Computed values

ZrTiZnN in Cmcm by r²SCAN => volume 14 Å³ per atom
cubic zinc telluride (ZnTe) in F-43m, cubic, start: r²SCAN by G0W0 from r2SCAN => minimum over k of E_c(k) − E_v(k) in r2SCAN-based G0W0 2.65 eV, ΔE_g (direct minus fundamental, G0W0 from r²SCAN) 0.00 eV [observed: band gap 2.26 eV (bulk)]
(110)-oriented Heusler VFe2Si surface by r²SCAN => ΔE_F* (r2SCAN) -1.275 eV
trigonal NbTaN in P3m1, trigonal by r²SCAN => net magnetization 0.0 μB per atom
hexagonal ZnTi2N in P63/mmc, hexagonal by r²SCAN => heat of formation -1.1 eV per atom
orthorhombic AlRh2Ca2 in Immm, orthorhombic by r²SCAN => mean E_vac for a set of vacancies 1.76 eV
tetragonal Pt2Sc5Sb in I4/mcm, tetragonal by r²SCAN => theoretical electronic band gap 0.0 eV
ZnAlAsSe in Pmn21 by r²SCAN => modulus of rigidity 37 GPa, Young modulus 94 GPa
monoclinic VBiSb14Te24 in Cm, monoclinic by r2SCAN+rVV10 => volume 32 Å³ per atom
(310)-oriented A15 trimolybdenum silicide surface by r2SCAN+rVV10 => surface energy 3.2 J/m2
monoclinic CrNiTe2 in P21/c, monoclinic by r2SCAN+rVV10 => volume 22 Å³ per atom
trigonal Al15Ge16WO48 in P312, trigonal by r²SCAN => heat of formation -2.4 eV per atom
monoclinic Pt2MgSi2 in C2/m, monoclinic by r²SCAN => lowest E_f (antisite pair) 1.97 eV
HgCd4O5 in I4/m by r²SCAN => modulus of rigidity 43 GPa, Young modulus 118 GPa
orthorhombic Ni3Si2 in Cmcm, orthorhombic, H_i by r²SCAN => binding energy for single-H insertion -0.25 eV, lattice volume expansion due to a single hydrogen interstitial 3.6 Å^3, difference in total cell magnetic moment (with minus without one interstitial H atom) 0.00 μB
monoclinic CuBa2O2I in P21/m, monoclinic by r²SCAN => density 4.81 g/cm3, energy relative to competing phases -22 meV per atom, cohesion energy 4.64 eV per atom
rhombohedral Ni9Hf2Mg in R-3m, rhombohedral by r²SCAN => heat of formation -0.3 eV per atom
(100)-oriented cubic SrBa2TeO6 surface in Fm-3m, cubic by r²SCAN (remark: may be polar) => surface energy 1.1 J/m2
rhombohedral Al2Hf5C3 in R-3m, rhombohedral, Cl_i by r²SCAN => binding energy for single-Cl insertion 0.27 eV, lattice volume expansion due to a single chlorine interstitial 13.4 Å^3, difference in total cell magnetic moment (with minus without one interstitial Cl atom) 0.00 μB
tetragonal HfGeS in P4/nmm, tetragonal by r2SCAN+rVV10 => bulk modulus B 138 GPa
monoclinic Ta3Bi7O18 in C2/m, monoclinic, Mo_Ta by the study of a defect in HSE06 (with r2SCAN's lattice and size correction) => donor ionisation energy E_C − E_D calculated with HSE06 1.83 eV, HSE06 acceptor ionisation energy of the defect, measured from the top of the valence band 2.63 eV, deepest defect transition level measured from the nearer of the VBM and CBM (HSE06) 1.76 eV
(010)-oriented orthorhombic MgB2C2 surface in Pnnm, orthorhombic by HSE06, as a correction to r2SCAN+rVV10 => ionization energy I from DFT-HSE06 2.44 eV, electron affinity (EA) from the HSE06 hybrid functional 0.25 eV
hexagonal Th7Te12 in P-6, hexagonal by r2SCAN+rVV10 => bulk modulus B 75 GPa
tetragonal Ge3Si in P-4m2, tetragonal, Fe_Ge by r2SCAN, against HSE06's band edges => acceptor ionization energy 0.31 eV, distance of the deepest charge transition level from the closer band edge 0.31 eV
monoclinic In3SbS2 in Cc, monoclinic by r2SCAN+rVV10 => net magnetization 0.0 μB per atom
tetragonal Ag2Pd5Mg in I4/mmm, tetragonal by r²SCAN => theoretical electronic band gap 0.0 eV
hexagonal InAuZr in P-62m, hexagonal by r2SCAN+rVV10 => bulk modulus B 130 GPa
Cu2ZnSiSe2S2 in C2 by r²SCAN => bulk modulus B 80 GPa
(104)-oriented tetragonal Al4Fe3Mn surface in P4/mmm, tetragonal by r²SCAN (remark: on (104), next to Mn) => ΔE‡_diss from CH4(g) (r²SCAN) 1.066 eV, DFT-r2SCAN transition-state energy for bond cleavage in CH4 1.07 eV
Hf5N4 in R-3m, dilute W solute by r²SCAN => enthalpy of solution of W 1.41 eV, enthalpy of dissolution per W atom at saturation 1.48 eV, W impurity relaxation volume Ω_rel -4.9 Å^3
monoclinic rubidium tetraperoxomolybdate(VI) (Rb2Mo(O2)4) in P21/c, monoclinic by r2SCAN+rVV10 => net magnetization 0.0 μB per atom
K4CdCl6 in R-3c by r2SCAN+rVV10 => modulus of rigidity 12 GPa, Young modulus 30 GPa